Simulation summary

1. Sc2Pt5Ga (space group Pbam): r²SCAN mean Bader charge (Sc) 1.71 e, mean Bader charge (Pt) -0.81 e, mean Bader charge (Ga) 0.63 e
2. trigonal Cd₂F₉PdRb₃ (space group P-3m1, #164): r2SCAN shifted to the HSE06 gap refractive index at long wavelengths 1.55, electronic permittivity 2.40, refractive index at 589 nm 1.57, birefringence at long wavelengths 0.013, birefringence at 589 nm 0.019, Abbe number 39
3. tetragonal Al₃La₂SnZn₄ (space group P-4m2, #115): r²SCAN mean Bader charge (La) 1.42 e, mean Bader charge (Zn) -1.00 e, mean Bader charge (Al) 0.58 e, mean Bader charge (Sn) -0.58 e
4. monoclinic IrLa₄SSe₂ (space group P2/m, #10): r2SCAN+rVV10 colour CIELAB (L*) 56, colour CIELAB (a*) -2, colour CIELAB (b*) -13, colour CIELAB (C*) 13